When chlorine substituting for sulfur in LiTlS (P4/nmm) (growth conditions giving the lowest defect formation energy) is calculated with r2SCAN+rVV10 with HSE06 band edges, the E_form (EF at midgap) is -0.15 eV.
We ran r2SCAN+rVV10 on the (201) surface of As2Se3 (C2/m) (ending in Se over Se and As) and found that its E_CBM − ESS (lowest unoccupied surface state) is 0.14 eV and its half the trace of the surface stress tensor (tensile positive) is 0.2 N/m.
When the (100) surface of NaGaH4 (sodium gallium hydride) (Cmcm) (terminated by H over NaGaH2, from the bulk band edges) is calculated with r2SCAN, the ionization potential is 7.04 eV.
When the Y3Co2Ge4 (010) surface (C2/m) (terminated by Y3Co2Ge4 over Y3Co2Ge4) is calculated with r2SCAN, the work function φ is 3.94 eV.
We ran r2SCAN+rVV10 with HSE06 band edges on Cl on Se's site in Ga2SbSe4 (P4/nnc) (in the growth that favours it most) and found that its defect formation energy of the +1 charge state for EF at the valence band edge is -0.35 eV and its defect formation energy of the -1 charge state for EF at the valence band edge is 3.20 eV.
We ran HSE06 on Tl2GeO3 (Cmc21) and found that its calculated energy band gap of an isolated layer is 3.61 eV.
We ran r2SCAN with HSE06 band edges on Mg on La's site in LaPdSbO6 (P312) (remark: further charges may be stable) and found that its emission FWHM at 300 K for electron capture in charge state 0 is 0.48 eV.
When carbon substituting for nitrogen in La2GaN3 (C2/c) (Wyckoff 4e, x = 0, y = 0.99, z = 0.25) is calculated with r2SCAN with HSE06 band edges, the number of singly occupied orbitals in the +3 charge state is 0.00, the number of singly occupied orbitals in the 0 charge state is 1 and the number of singly occupied orbitals in the -1 charge state is 0.00.
When F on Se's site in Ag2MgSiSe3S (Cm) (site 4b at 0.11 0.23 0.71) is calculated with DD-RSH-CAM, the ε(+1/−1) − Ev is 1.91 eV and the Ec − ε(+1/−1) is 0.52 eV.
When the BaCu(PO4)F (001) surface (P212121) (terminated by BaO over O, from the bulk band edges) is calculated with r2SCAN, the electron affinity is 3.31 eV.
We ran r2SCAN with HSE06 band edges on a gallium-on-titanium antisite in Ga4TiO8 (C2/m) and found that its emission FWHM at 300 K for electron capture in charge state 0 is 0.67 eV.
We ran r2SCAN with HSE06 band edges on hydrogen at an interstitial site in K2TiO3 (potassium metatitanate) (Cmcm) (growth conditions giving the lowest defect formation energy) and found that its defect formation energy of the +1 charge state for EF at the valence band edge is -1.75 eV, its defect formation energy of the 0 charge state for EF at the valence band edge is 2.64 eV and its defect formation energy of the -1 charge state for EF at the valence band edge is 5.77 eV.
When hafnium hopping between interstitial positions in GaAs (gallium arsenide) (zinc-blende, q=+2, unpaired electrons: 2) is calculated with RPA+ on r2SCAN's orbitals (remark: The search reached its limit of time before it had tried every likely hop, so a lower path is likelier than usual; If the spin changes on the way, to 0 unpaired electrons, the barrier in r2SCAN could be as low as 0.98 eV; If the spin changes on the way, to 0 unpaired electrons, the barrier in HSE06 could be as low as 1.01 eV), the activation energy for 3D migration is 1.73 eV.
We ran HSE06 on C12H9Ag3As2N2O12 (P-1) and found that its calculated energy band gap of an isolated layer is 2.14 eV.
When a boron-on-nitrogen antisite complexed with a missing nitrogen atom in h-boron nitride (P63/mmc) is calculated with r2SCAN (remark: B_N–v_N(-1) has rearranged away from the named sites; B_N–v_N(-2) has rearranged away from the named sites), the ε(−1/−2) − Ev is 4.51 eV.
When the (010) surface of B33 HfPt (Cmcm) (ending in Pt over Hf) is calculated with r2SCAN, the surface energy is 1.87 J/m2.
When interstitial oxygen in BaNiO2 (Cmcm) is calculated with DD-RSH-CAM, the ε(−1/−2) − Ev is 2.88 eV and the Ec − ε(−1/−2) is 1.68 eV.
We ran r2SCAN+rVV10 on C13H12Br2N4OPb (P-1) and found that its energy above the hull (EAH) is 219 meV atom⁻¹, its cohesive energy is 4.88 eV atom⁻¹, its crystal density is 2.70 g/cm3 and its energy of formation including the spin-orbit interaction is -0.132 eV atom⁻¹.
We ran r2SCAN on a random alloy of Ti3Si0.5As0.5 (P42/n) and found that its energy of mixing is -4.6 meV atom⁻¹, its mixing enthalpy interaction parameter is -0.073 eV per shared site, its crystal density is 4.95 g/cm3 and its deviation from Vegard's law, (V − V_Vegard)/V_Vegard is -0.1 %.
We ran r2SCAN on the A15 V3Sb (110) surface (terminated by half a plane of Sb over V) and found that its surface energy is 2.27 J/m2.
We ran HSE06 on the Bi(TeO3)I (210) surface (P21/c) (terminated by Bi over BiTeO2, from the bulk band edges) and found that its ionization potential is 5.89 eV.
When Li2MnI4 (I-42m) is calculated with r2SCAN+U+rVV10, the depth of the monolayer conduction band minimum below the vacuum level is 2.85 eV, the net magnetic moment of the monolayer is 5 μB per formula unit, the layer thickness between outermost atomic planes is 3.01 angstrom, the strain ε of the layer when freed from the bulk is -4.0 %, the repeat distance per layer in the bulk is 5.23 angstrom and the d_min (interlayer, atom to atom) is 4.23 angstrom.
When the CuNiCr2O8 (110) surface (C2/m) (terminated by O over Cr and 3 O) is calculated with r2SCAN+U, the outward shift δz of outer O atoms with respect to mid-slab is -0.08 angstrom.
We ran r2SCAN on Ca2Pt3O8 (R-3m) and found that its SOC-corrected cohesive energy is 4.82 eV atom⁻¹.